Q: What does DFT-r2SCAN give for Ir3Fe [#221]?
A: The largest atomic moment is 3.21 μB, the magnetisation is 0.00 T, the size of the spin polarisation at Fermi level is 0.0 % and the lead of parallel spins over the best other order is -53.1 meV per magnetic atom.

Task: estimate the r²SCAN with independent particles and HSE06's gap result for CaSO4 [#42] (gap: HSE06, wavelength: 589, thickness: 500).
Answer: electronic permittivity by independent particles 2.64
Experimentally, CaSO4 (anhydrite, Cmcm) has an electronic permittivity of 2.5 (polycrystal, at optical frequencies).

Q: What does r²SCAN+rVV10 give for U2PbSrO8 [#166]?
A: The theoretical least direct gap is 2.17 eV.

Task: estimate the DFT-HSE06 result for BaCuS2 [Cmce].
Answer: theoretical least direct gap 1.36 eV

Q: What does r²SCAN+U give for VF3 [P6/mmm]?
A: The largest atomic moment is 1.55 μB, the magnetisation is 0.00 T and the lead of parallel spins over the best other order is -12 meV per magnetic atom.

Task: estimate the DFT-r2SCAN result for PtW [#51].
Answer: net magnetic moment 0.0 μB/atom

Q: What does DFT-r2SCAN give for Ta2W3N4 [P63/mmc]?
A: The shear modulus is 185 GPa and the Young's modulus is 475 GPa.

Task: estimate the DFT-r2SCAN result for Ni2CeSi2 [#139].
Answer: largest atomic moment 0.51 μB, magnetisation 0.08 T, size of the spin polarisation at Fermi level 7 % and lead of parallel spins over the best other order 4 meV per magnetic atom

Task: estimate the r²SCAN+rVV10 result for Li2NaSb [#225].
Answer: density 3.38 g/cm³, energy above competing phases -15 meV/atom and cohesive energy 2.49 eV/atom

Q: What does r²SCAN+DMFT on the frontier bands at 600 K, paramagnetic give for Ti2CaO4 [#63] (bands: r2scan, kelvin: 600)?
A: The gap of the paramagnet by DMFT on the frontier bands is 1.9 eV and the lasting local moment by DMFT on the frontier bands is 1 μB.

Q: What does r²SCAN+rVV10 give for RuCr2Li4O7 [#1]?
A: The formation energy is -2.1 eV/atom.

Task: estimate the DFT-PBE result for ScBeSi [P63/mmc].
Answer: density 3.02 g/cm³, energy above competing phases -29 meV/atom, cohesive energy 4.74 eV/atom and states at Fermi level 0.48 per eV per atom

Q: What does DFT-r2SCAN give for pyrochlore Ti2La2O7?
A: The net magnetic moment is 0.0 μB/atom.

Q: What does DFT (LDA) give for Mo3Na4S8 [#160]?
A: The net magnetic moment is 0.0 μB/atom.

Task: estimate the r²SCAN+rVV10 result for post-perovskite IrNaO3.
Answer: density 7.97 g/cm³, energy above competing phases -11 meV/atom, cohesive energy 4.67 eV/atom and states at Fermi level 0.46 per eV per atom

Q: What does r²SCAN+U+rVV10 give for FeWCl6 [C2/c]?
A: The formation energy is -1.1 eV/atom.